Simulation summary

[PBE0-D3(BJ)] gas-phase reaction NBr2 → NBr + Br: N-Br distance to the leaving ligand in the reactant = 1.841 Å, total Wiberg-Mayer bond order to the leaving ligand = 1.19, relaxed force constant of the bond that breaks = 262 N/m, Bader charge on the leaving ligand in the reactant = 0.21 e, electronic dissociation energy to unrelaxed fragments = 179 kJ/mol